An oxygen dopant on a nitrogen site (O_N) in h-BN in No. 194 (at the measured lattice, charge 0, spin 1/2, about Cs symmetry, nucleus: B with 2 N at 1.47 Å and 1 O at 1.61 Å, with the most spin) was studied in DD-PBE0 on HSE06 geometries, where its isotropic ¹¹B hyperfine coupling a equals 344 MHz, its axial ¹¹B hyperfine coupling b (A∥ = a + 2b) equals 36.2 MHz, its quadrupole coupling eQVzz/h of ¹¹B equals 2.72 MHz and its net spin on the atom (in its Voronoi cell) equals 0.614 electrons.